Simulation summary

According to PBEsol, CdSSeZn (P3m1) has a stiffness matrix element C33 of 118.0 GPa, a stiffness matrix element C44 of 18.04 GPa, a Voigt-Reuss-Hill Poisson ratio ν_VRH of 0.344, a polycrystalline longitudinal sound velocity of 4.158 km s⁻¹, a polycrystalline transverse sound velocity of 2.029 km s⁻¹ and a Debye temperature from elastic constants of 236.9 K.
At the PBEsol level, Ti2NbAl5 (P4/mmm) shows a stiffness matrix element C33 of 219.2 GPa, a stiffness matrix element C44 of 101.6 GPa, a Voigt-Reuss-Hill Poisson ratio ν_VRH of 0.227, a polycrystalline longitudinal sound velocity of 7.378 km s⁻¹, a polycrystalline transverse sound velocity of 4.383 km s⁻¹ and a Debye temperature from elastic constants of 576.5 K.
According to PBEsol, intermetallic BaCd (R-3m) has a stiffness matrix element C33 of 51.49 GPa, a stiffness matrix element C44 of 12.91 GPa, a Voigt-Reuss-Hill Poisson ratio ν_VRH of 0.247, a polycrystalline longitudinal sound velocity of 2.743 km s⁻¹, a polycrystalline transverse sound velocity of 1.591 km s⁻¹ and a Debye temperature from elastic constants of 159.6 K.
According to PBEsol, the potassium niobium sulfide KNbS2 (P63/mmc) has a stiffness matrix element C33 of 165.8 GPa, a stiffness matrix element C44 of 45.68 GPa, a Voigt-Reuss-Hill Poisson ratio ν_VRH of 0.237, a polycrystalline longitudinal sound velocity of 5.903 km s⁻¹, a polycrystalline transverse sound velocity of 3.467 km s⁻¹ and a Debye temperature from elastic constants of 424.9 K.
At the PBEsol level, the yttrium scandium gallium nitride YScGaN3 (P3m1) shows a stiffness matrix element C33 of 378.7 GPa, a stiffness matrix element C44 of 79.81 GPa, a Voigt-Reuss-Hill Poisson ratio ν_VRH of 0.318, a polycrystalline longitudinal sound velocity of 7.193 km s⁻¹, a polycrystalline transverse sound velocity of 3.718 km s⁻¹ and a Debye temperature from elastic constants of 547.7 K.
According to PBEsol, ScInN2 (P3m1) (-3% biaxial strain in the (0001) plane) has a stiffness matrix element C33 of 225.9 GPa, a stiffness matrix element C44 of 34.67 GPa, an elastic strain energy of 19.23 meV atom⁻¹, an average in-plane stress (σ_xx + σ_yy)/2 (tensile > 0) of -7.200 GPa, a Voigt-Reuss-Hill Poisson ratio ν_VRH of 0.372 and a polycrystalline longitudinal sound velocity of 6.394 km s⁻¹.
According to PBEsol, the titanium niobium carbide TiNb2C3 (P-3m1) has a stiffness matrix element C33 of 534.9 GPa, a stiffness matrix element C44 of 233.3 GPa, a Drude ħω_p (rms average over x, y and z) of 6.166 eV, an intraband plasma frequency ω_p (E ∥ ab) of 6.097 eV, a bare c-axis plasma frequency ω_p,c of 6.302 eV and a ρ_0λ averaged over transport directions of 9.098 10⁻¹⁶ Ω m².
According to PBEsol, the titanium zirconium vanadium carbide TiZrVC2 (R3m) has a stiffness matrix element C33 of 302.6 GPa, a stiffness matrix element C44 of 32.46 GPa, a Drude ħω_p (rms average over x, y and z) of 3.614 eV, an intraband plasma frequency ω_p (E ∥ ab) of 3.821 eV, a bare c-axis plasma frequency ω_p,c of 3.159 eV and a ρ_0λ averaged over transport directions of 12.69 10⁻¹⁶ Ω m².
According to r2SCAN, the titanium tungsten carbide TiWC (I-4m2) has a stiffness matrix element C33 of 300.8 GPa, a stiffness matrix element C44 of 99.85 GPa, a Drude ħω_p (rms average over x, y and z) of 3.123 eV, an intraband plasma frequency ω_p (E ∥ ab) of 3.159 eV, a bare c-axis plasma frequency ω_p,c of 3.048 eV and a ρ_0λ averaged over transport directions of 16.83 10⁻¹⁶ Ω m².
According to PBEsol, theta-NTa (P-6m2) has a stiffness matrix element C33 of 858.6 GPa, a stiffness matrix element C44 of 255.2 GPa, a Voigt-Reuss-Hill Poisson ratio ν_VRH of 0.215, a polycrystalline longitudinal sound velocity of 6.817 km s⁻¹, a polycrystalline transverse sound velocity of 4.105 km s⁻¹ and a Debye temperature from elastic constants of 614.3 K.